Task: estimate the PBEsol result for the band of the rock of CH3 bonded to Si (the lower in wavenumber of 2 such; 3 modes per cell) at the reacting site after the step O-H* + SiMe3(NC4H8) → O-SiMe2(NC4H8)* + CH4 on (101)-oriented alpha-cristobalite SiO2 with 4.9 Q3 Si-OH surface sites per nm² (A_cell = 1.6 nm²) (remark: not checked against measurements; the product may have lower forms; less sure, as it couples to atoms that were held; rough, from few k-points).
Answer: IIR per cell (in-plane, x + y) 99 km/mol